First-principles data

Q: What does r²SCAN+rVV10 give for a C atom (bonded to 3 C and Ru; one of 2 alike) of intact adsorbed Ru(EtCp)2 on bare (101̄0) face of AlN (surface coverage 0.59 nm⁻²) (remark: partly dissociated, with a bond stretched by over 18%)?
A: The lower end of the C–C bond-length range is 1.43 Å, the longest C-C bond distance is 1.50 Å, the interatomic distance between bonded C and Ru atoms is 2.16 Å and the height above the topmost non-hydrogen atom of the adsorbate-free surface is 3.7 Å.

Task: estimate the r²SCAN+rVV10 result for a C atom (bonded to 3 C, and to Hf of the surface) of intact adsorbed Ru(EtCp)2 on pristine monoclinic HfO₂(001) (surface coverage 0.95 nm⁻²) (remark: the surface is metastable, as it has a lower form; partly dissociated, with a bond stretched by over 18%; a bond of the surface opens).
Answer: lower end of the C–C bond-length range 1.40 Å, longest C-C bond distance 1.50 Å, length of the C-Hf bond to the substrate 2.74 Å and height above the topmost non-hydrogen atom of the adsorbate-free surface 1.9 Å